DFT results

r2SCAN predicts that a (101̄1)-oriented surface of MnNb₃S₆ [P6₃22, hexagonal] (outermost layer S, subsurface Nb, S, S, Nb, S and Mn) has a WF of 4.43 eV.

DD-RSH-CAM predicts that a Li atom occupying a Zn lattice site in MgZnSe₂ [Pmc2₁, orthorhombic] (remark: further charges may be stable) has a charge-state transition level (0/+) referenced to the VBM of 0.59 eV, a charge-state transition level (0/+) under the CBM of 3.21 eV, a charge-state transition level (−/0) referenced to the VBM of 0.61 eV and a charge-state transition level (−/0) under the CBM of 3.19 eV.

HSE06 predicts that Y on Ca's site next to interstitial F in CaF2 [Fm-3m] (remark: the host may rearrange around Y_Ca–F_i(-2); shallow levels aren't counted) has a lowest stable q of -2 e.

HSE06 predicts that a vacancy of Ge next to interstitial O in zinc-blende SiGe [F-43m] (an ordered alloy) (remark: the host may rearrange around v_Ge–O_i(-1); v_Ge–O_i(-2) can rearrange into a lower defect; the host may rearrange around v_Ge–O_i(-2); v_Ge–O_i can rearrange into a lower defect) has a charge-state transition level (2−/−) referenced to the VBM of 0.82 eV and a charge-state transition level (2−/−) under the CBM of 0.28 eV.

r2SCAN with HSE06 band edges predicts that a La atom occupying a Ba lattice site in BaSrCu₂Se₂F₂ [P4mm, tetragonal] (in the growth environment that most promotes this defect) (remark: further charges may be stable) has a formation energy (charge +1, Fermi level at VBM) of -0.23 eV.

r2SCAN gives the (10-10) surface of Y3Mg3AgAu2 [P-62m] (ending in half a plane of YMgAg over Mg) a WF of 3.13 eV.

HSE06 gives a titanium–oxygen divacancy in rutile TiO₂ (remark: sensitive to the host's soft mode) a magnetic moment (q = -2) of 0 Bohr magnetons.

r2SCAN+rVV10 with HSE06 band edges predicts that a Pr atom occupying a Cd lattice site in CdIn₂GeAs₄ [I4̄2m, tetragonal] (in the growth environment that most promotes this defect) has a formation energy with the Fermi level at midgap of 1.70 eV.

r2SCAN gives LuGa2 [Imma] a ΔE_f of -0.63 eV per atom.

r2SCAN with HSE06 band edges predicts that a Ge atom occupying a B lattice site in calcite-type ScBO₃ [R3̄c, rhombohedral] (remark: further charges may be stable) has a charge-state transition level (−/+) referenced to the VBM of 4.40 eV and a charge-state transition level (−/+) under the CBM of 1.90 eV.

r2SCAN with HSE06 band edges gives a Cl atom occupying an O lattice site in LiBO₂ [I4̄2d, tetragonal] a free-to-bound emission linewidth at 300 K (hole capture in charge state -1) of 1.35 eV.

r2SCAN gives a neutral Nd-site vacancy in Nd₂CdGe₂ [P4/mbm, tetragonal] (Nd-rich growth conditions) an E_f (unrelaxed) of 3.93 eV.

HSE06 gives the (111) surface of Ba2MgSeO6 [Fm-3m] (ending in half a plane of Mg over Ba, from the bulk band edges) an IP of 4.69 eV.

r2SCAN gives the (010) surface of BaZnP2O7 [P-1] (ending in O over O and O) a change in distance of the outermost O atoms from the slab midplane on relaxation of -0.06 Å.

r2SCAN predicts that Fe6SnSi [P4/mmm] has a magnetic moment at the Sn site of -0.08 Bohr magnetons and a magnetic moment at the Si site of -0.09 Bohr magnetons.

r2SCAN with HSE06 band edges predicts that a Be atom occupying an Al lattice site in theta-Al₂O₃ (on the 4i (0.09, 0, 0.3) site) (remark: further charges may be stable) has a charge-state transition level (−/0) referenced to the VBM of 1.95 eV and a charge-state transition level (−/0) under the CBM of 4.61 eV.